Simulation summary

At the HSE level, BaSrPbF₆ in #44 ([100] axis strained uniaxially by -2%) shows a theoretical band gap of 6.4 eV. At the r²SCAN-L level, CoF2 in Pa-3 (spins up-up-down-down) shows a theoretical band gap of 0.9 eV. According to HSE06+D3(BJ), CsBaH3 in Pm-3m has a theoretical smallest direct gap of 3.147 eV. At the WC level, Cu₂InBSe₄ in #40 (remark: doubtful: it includes the strain energy of another functional's geometry) shows a formation energy of -0.2 eV per atom.